Calculated properties

AgNi$_2$Si, (110)-oriented slab, about 8 Å thick (on the ordered crystal's own axes), with Au for the outermost Ag / r2SCAN meta-GGA / calculated band gap 0.00 eV